compound  space group  method  optical anisotropy Δn  n  experiment
monoclinic MoCu2O5  C2/m  HSE06, on the structure from r²SCAN, of the electrons alone, at long wavelengths  0.169  2.014  -
SrZr5O11  P21/c  r²SCANh, of the electrons alone, at long wavelengths  0.048  1.949  -
tetragonal ZnNdSbO  P4/nmm  HSEsol, of the electrons alone, at long wavelengths  0.470  3.154  -
triclinic MoBi14O24  P1  r²SCANh, of the electrons alone, at long wavelengths  0.017  2.205  -
BaMo2O3(PO4)(P2O7)  Cc  HSE06, on the structure from r²SCAN+U, of the electrons alone, at long wavelengths  0.212  1.900  -
orthorhombic FeCa3Si2O8  Pmc21  HSE06, on the structure from r²SCAN+U, of the electrons alone, at long wavelengths  0.030  1.710  -
orthorhombic W2Sb2O9  Pbcn  r²SCANh, of the electrons alone, at long wavelengths  0.138  2.248  -
triclinic BGGSe  P1  r²SCANh, of the electrons alone, at long wavelengths  0.089  2.463  -
rutile titania  -  HSE06, of the electrons alone, at long wavelengths  0.216  2.452  size of the birefringence 0.287 (rutile, visible), refractive index 2.71 (rutile, pigment)
trigonal BiLi3S3  P-31m  r²SCAN, of the electrons alone, at long wavelengths  0.117  2.497  -
orthorhombic ScSbS3  Pnma  r²SCAN, of the electrons alone, at long wavelengths  0.214  2.844  -
monoclinic MgNa2Si3O8  P21  HSE06, of the electrons alone, at long wavelengths  0.013  1.512  -